Computed values

Crystal; Space group; Case; Theory; Remark; Result
beta-molybdenum monoboride; -; (130) surface plane; r²SCAN+rVV10; -; surface energy γ 3.14 J/m^2
Y5Si3; P63/mcm; -; r²SCAN; -; A({0001})/A_total from the Wulff construction 0.8 %
monoclinic TeOF₂; P2₁, #4; -; HSE06; -; theoretical E_gap 5.69 eV
monoclinic HfWO₄; P2/c, #13; -; r²SCAN+rVV10; the magnetic order is undecided; net spin moment 0.00 μB per atom
orthorhombic BaNd₂S₄; Pnma, #62; -; GW (G₀W₀@r²SCAN); 4f levels left out; theoretical E_gap 3.04 eV
rhombohedral HoSbTe₃; R3m, #160; -; r²SCAN+D4; -; volume 33.4 A^3/atom
orthorhombic CsDyCdSe₃; Cmcm, #63; -; r²SCAN+rVV10; 4f moments left out; net spin moment 0.00 μB per atom
KHoTe2; R-3m; (10-14) surface; r²SCAN+rVV10; 4f levels left out; valence band maximum below the vacuum level 4.77 eV
monoclinic MnZr₈Ge₇O₃₂; C2, #5; -; HSE06; -; ΔHf -2.63 eV per atom
CsCl-type YAg; -; (110) surface plane; r²SCAN; -; electron work function 3.35 eV
monoclinic Bi₂In₄S₉; P2₁/m, #11; -; r²SCAN+rVV10; -; "shear modulus G 22 GPa; Young's modulus E 55 GPa"
Hf2ZrN2; R-3m; -; r²SCAN+rVV10; -; ΔHf -1.68 eV per atom
rhombohedral Sc₅Hf₃N₈; R3̄m, #166; (011̄2) surface plane; r²SCAN; on the Sc3HfN4 side of (01−12), next to N and Sc; "activation barrier Ea for H₂(ads) dissociation calculated with the r2SCAN functional 0.66 eV; energy barrier for dissociating gaseous H₂ on the surface (r²SCAN) 0.557 eV; EFS(H₂ dissociation, adjacent fragments, r²SCAN) 0.50 eV; ETS(H₂ dissociation, r²SCAN) 0.56 eV"
rhombohedral Pd₃S₈; R3̄, #148; (101̄1) surface plane; r²SCAN+rVV10; -; surface energy γ 0.48 J/m^2
Sr15CdSn16O48; I-42m; -; HSE06; -; net spin moment 0.00 μB per atom
tetragonal Ru₃Rh₄; I4/mmm, #139; -; r²SCAN; -; ΔHf 0.02 eV per atom
trigonal Bi₄As₂Se₃; P3̄m1, #164; -; r²SCAN+D4; -; "shear modulus G 26 GPa; Young's modulus E 64 GPa"
Mn2Fe4Ga2H; P4/mmm; -; r²SCAN; -; "maximum local magnetic moment 2.65 μB; saturation magnetisation μ_0M_s 1.79 T; magnitude of the spin polarisation of the Fermi-level density of states 55 %; ferromagnetic stabilization energy relative to the lowest competing magnetic order 73 meV per magnetic atom"
Ba3Pb2MgO8; Pm; -; r²SCAN; -; net spin moment 0.00 μB per atom
triclinic C₅H₇ON₃S·3H₂O; P1̄, #2; -; r²SCAN+rVV10; -; ΔHf -0.53 eV per atom
orthorhombic Ti₃Ru; Immm, #71; -; r²SCAN; -; volume 15.7 A^3/atom
rhombohedral Ge₄Te₃Se; R3m, #160; -; r²SCAN+rVV10; -; K0 38 GPa
CaCu5-type LaCu₅; -; (101̄0) surface plane; RPBE; -; ΔE_H (RPBE) -0.575 eV
cubic FeCo₇; Fm3̄m, #225; (111) surface plane; RPBE; -; "ΔE_H (RPBE) -0.49 eV; ΔE_O (RPBE) -0.13 eV; ΔE_H* − ΔE_O* (RPBE) -0.36 eV"